Computed values

## rhombohedral Y3O4Br [R-3m]
DFT-HSE06 results
calculated minimum direct band gap: 4.79 eV

## Rb2AgNbS4 [Fddd]
DFT-HSE06 results
calculated E_g: 3.13 eV